First-principles data

SrCaWMoO₈ in I-4 / GGA-PBEsol / E_f: -2.65 eV per atom
In₃AlBi₄ in P-4m2 / PET-OMat-S (machine-learned potential) / E_f: 0.06 eV per atom
Ni₅Sn in Cmmm / rev-vdW-DF2 (remark: doubtful: it includes the strain energy of another functional's geometry) / E_f: -0.10 eV per atom
HfTaGaC in P-3m1 / OFR2 (remark: doubtful: it includes the strain energy of another functional's geometry) / E_f: -0.71 eV per atom
Ta4Si2CN in P-3m1 / HSE06 (remark: doubtful: it includes the strain energy of another functional's geometry) / E_f: -0.63 eV per atom
Ag₂Zn₂In₂TeSe₅ in P1 / PET-OMAD-S (machine-learned potential) / E_f: -0.42 eV per atom
CaGaAlTe4 in P4/nbm / PET-OMat-S+D3(BJ) (machine-learned potential) / E_f: -0.71 eV per atom
PtPdNi₂Si₂ in P4mm / PET-OMat-S (machine-learned potential) / E_f: -0.66 eV per atom
Sr2MoWO6 in P-1 / vdW-DF-cx (remark: doubtful: it includes the strain energy of another functional's geometry) / E_f: -2.59 eV per atom
Ti₆GeSi in P-6m2 / r²SCAN / E_f: -0.47 eV per atom
CsRbThGeS4 in P2/m / MACE-MPA-0 (machine-learned potential) / E_f: -1.28 eV per atom
Hg₂Zn₂STe₃ in Pm / HSE06 / E_f: -0.42 eV per atom